Simulation summary

We ran r2SCAN molecular dynamics on one impact of a neutral 25 eV He atom on pristine (-111) facet of m-HfO₂ (incident along the normal, aimed at a point 0.1 Å from the highest Hf atom, on a line that passes 1.69 Å from O at the top and 0.10 Å from Hf 0.9 Å below the top, slab at 0 K, depths below the host's highest atom, negative above it) (remark: one trajectory, not a mean) and found that its instantaneous slab kinetic energy (t = 0.4 fs) is 0.00 eV, its instantaneous slab kinetic energy (t = 2.2 fs) is 0.00 eV, its instantaneous slab kinetic energy (t = 4.1 fs) is 0.00 eV, its instantaneous slab kinetic energy (t = 6 fs) is 0.00 eV, its instantaneous slab kinetic energy (t = 8.9 fs) is 0.59 eV and its instantaneous slab kinetic energy (t = 11.4 fs) is 2.02 eV. When N₂/a-Si₃N₄ (4.3 NH₂ nm⁻², 4.3 NH nm⁻²) (coverage 0.86 per nm², intact) is calculated with r2SCAN+rVV10 (remark: one small patch, and a learned potential made the glass; the surface is metastable, as it has a lower form), the adsorption-induced deformation energy of the surface is 0.00 eV, the energy cost of distorting the adsorbate from its free geometry to its adsorbed geometry is 0.00 eV, the adsorbate-surface interaction energy E_int at the adsorbed geometry is -0.17 eV, the E_ads,nl (nonlocal dispersion part of the adsorption energy) is -0.10 eV, the ΔE_ZPE on adsorption is 0.02 eV and the highest harmonic wavenumber of the adsorbate is 2429 cm^-1. When F⁻ production by DEA to gas-phase SF₃Cl with SF₂Cl as the neutral fragment is calculated with ωB97M-V//ωB97X-D3(BJ) (remark: not checked against measurements), the reaction threshold energy from thermochemistry at 0 K is 0.46 eV. When the splitting of a free Zr(O)H₂ molecule into neutral Zr(O)H and H fragments is calculated with CCSD(T)//ωB97X-D3(BJ) (remark: not checked against measurements; some of this molecule's thresholds have a large triples correction), the ΔE_diss(0 K) is 2.99 eV.